Calculations on an O atom (bonded to 1 In, 1 Ga and 1 Zn; 3.47 Å from the defect) at interstitial H (charge -1; as H on metal; nearest metals In at 1.8 Å, Ga at 2.7 Å, Zn at 2.8 Å, Ga at 3.1 Å and In at 3.3 Å) in InGaZnO4 in a low-density amorphous state at 4.75 g/cm³ with LAK on r2SCAN geometries (remark: such values missed their lab check; a learned potential made the glass; usually not the lowest form at this charge) yield a quadrupole coupling C_Q of ¹⁷O of 4.82 MHz.